Calculations on LiSc6B8N3 (P-3m1) with r²SCAN yield a net magnetic moment μ of 0.00 Bohr magnetons per atom.
With r²SCAN, we obtain for the (310) surface of Sn4GeSbI (I-4m2) (remark: perhaps lowered by a distortion) a surface formation energy of 0.38 J/m2.
Calculations on PdSbAs (P2_13) with isotropic Eliashberg theory in r²SCAN yield a superconducting critical temperature Tc from the isotropic Eliashberg equations of 0.0 K.
Calculations on a (010) slab of zinc tungsten oxide (ZnWO4) (P2/c) with r²SCAN yield a valence band maximum below the vacuum level of 7.46 eV.
With rev-vdW-DF2, we obtain for Ge3As2Te3 (R3m) a crystal density of 5.99 g/cm³ and an energy relative to competing phases of 34 meV atom⁻¹.
With r²SCAN+rVV10, we obtain for NaCl-type mercury polonide a net magnetic moment μ of 0.00 Bohr magnetons per atom.
With r²SCAN0, we obtain for Si3As (C2/m) a net magnetic moment μ of 0.00 Bohr magnetons per atom.
With r²SCAN, we obtain for FeCoGe4 (Cmmm) a formation enthalpy of 0.11 eV/atom.
Calculations on BeAlAsSe (R3m) with r²SCAN+rVV10 yield a volume per atom of 20.1 Å3/atom.
Calculations on Bi5O5ICl4 (P4/ncc) with HSE06 yield a calculated direct band gap of 3.48 eV.
With the Bethe-Salpeter equation (on r²SCAN's bands), we obtain for KBaYWO6 (P4_2/mmc) an Eb^BSE (lowest singlet exciton) of 0.803 eV, an energy of the first bright exciton relative to the lowest singlet exciton of 721 meV, a splitting between the lowest singlet and the first non-dark singlet of 617 meV, a total oscillator strength per unit volume of the lowest-energy bright exciton of 0.36 per nm³, a first bright exciton's oscillator strength in its most strongly absorbed polarisation of 1.1 per nm³ and an E(S1) − E(T1) of 249.9 meV.
Calculations on Cd3InGaAs2Se2S (Cm) with r²SCAN yield a crystal density of 5.35 g/cm³ and a cohesive energy Ec of 2.83 eV/atom.